First-principles data

When ordered In0.8Al0.2Sb (space group R3m) is calculated with MACE-MPA-0 (machine-learned potential), the volume is 34.8 Å³ per atom. We ran MACE-MPA-0 (machine-learned potential) on AlBN2 (space group P3m1) and found that its volume is 8.3 Å³ per atom. When 2H-Ag is calculated with revPBE+D3(BJ), the density of states within about 0.2 eV of the Fermi level is 0.281 states/eV per atom. We ran DFT (r2SCAN) on AgCo (space group P-6m2) (remark: without LO-TO splitting) and found that its top optical phonon is 213 cm⁻¹. When Pb4Sn3S5Se2 (space group R3m) is calculated with PET-MAD-S 1.6 (machine-learned potential), the energy of formation is -0.58 eV per atom. We ran hybrid DFT (HSE06) on Ga4TeSe2S (space group P3m1) and found that its calculated band gap is 1.35 eV. When La2MnAlO6 (space group P4/mmm) (at 8 GPa) is calculated with vdW-DF-cx (remark: doubtful), the density of states within about 0.2 eV of the Fermi level is 0.207 states/eV per atom, the spin polarisation near the Fermi level is -46.75 % and the largest spin moment on one atom is 2.971 μB. We ran DFT (PBEsol) on ordered Ga0.75Al0.25P (space group Amm2) (at a pressure of 1.5 GPa) and found that its hole mass (harmonic mean over directions) is 0.241 m_e. When W2Mo2Se7Te (space group P3m1) is calculated with PBE+D3(BJ), the calculated smallest direct gap is 1.325 eV. We ran DFT (PBE) on Ge2N2O (space group Cmc21) (+2.4% uniaxial strain along [001]) and found that its longest distance from Ge to its first shell of neighbours is 1.857 Å and its mean transverse strain is -0.272 %. When SnWSe4 (space group P2/m) is calculated with r2SCAN+rVV10, the density of states within about 0.2 eV of the Fermi level is 0.337 states/eV per atom. When ordered Ga0.4In0.6P (space group Imm2) is calculated with DFT (PBEsol), the hole mass (harmonic mean over directions) is 0.154 m_e.